| crystal | space group | method | result |
|---|---|---|---|
| monoclinic CsNbS6 | Cc | r²SCAN+rVV10 | effective mass of electrons at an angle of 2° to [101] 2.5 m₀; effective mass of electrons at an angle of 11° to [10−1] 4.2 m₀; electron m* (∥ b) 6.2 m₀ |
| trigonal CsCeMo2O8 | P-3m1 | r²SCAN+U | electron effective mass in the ab plane 1.6 m₀; electron effective mass m_e* along the c direction 6.4 m₀ |
| orthorhombic RbAgUTe3 | Cmcm | r²SCAN+rVV10 | electron effective mass m_e* along the c direction 1.6 m₀; conduction-band effective mass along a 1.8 m₀; electron m* (∥ b) 42 m₀ |
| CsKSn2Sb2 | P3m1 | r²SCAN+rVV10 | electron effective mass in the ab plane 0.12 m₀; electron effective mass m_e* along the c direction 0.19 m₀ |
| monoclinic KLaP2Se6 | P21/c | r²SCAN+rVV10 | electron effective mass in a direction tilted 9 degrees from the a axis 1.2 m₀; electron m* (∥ b) 3.2 m₀; electron effective mass along a direction 9° from the reciprocal axis c* 4.4 m₀ |
| orthorhombic NaCu3O2 | Ibam | r2SCAN | electron effective mass m_e* along the c direction 0.88 m₀; electron m* (∥ b) 1.9 m₀; conduction-band effective mass along a 1.9 m₀ |
| AgMo2O2(PO4)(P2O7) | P21/c | r²SCAN+U | conduction-band effective mass along a 2.2 m₀; out-of-plane (⊥ ab) electron effective mass m* 42 m₀ |
| triclinic NaPr3Ge4O13 | P-1 | r2SCAN | m_e* at 10° from c 0.43 m₀; conduction-band effective mass 17° off the ac-plane normal 0.46 m₀; electron effective mass in a direction tilted 14 degrees from the a axis 0.48 m₀ |
| RbTmGeTe3 | P21/m | r²SCAN+rVV10 | electron m* (∥ b) 0.13 m₀; electron effective mass m* along a direction tilted 5° from the reciprocal axis a* 1.5 m₀; m_e* at 5° from c 5.6 m₀ |
| monoclinic RbGd(NH2)4 | C2/c | r2SCAN | electron m* (∥ b) 0.47 m₀; electron effective mass in a direction tilted 2 degrees from the a axis 0.49 m₀; electron effective mass along a direction 2° from the reciprocal axis c* 0.52 m₀ |
| tetragonal HgCo(SCN)4 | I-4 | r2SCAN | electron effective mass in the ab plane 5.0 m₀; electron effective mass m_e* along the c direction 9.3 m₀ |
| Cs3BaPb2Cl9 | P-3m1 | r²SCAN+rVV10 | electron effective mass in the ab plane 0.55 m₀; electron effective mass m_e* along the c direction 0.90 m₀ |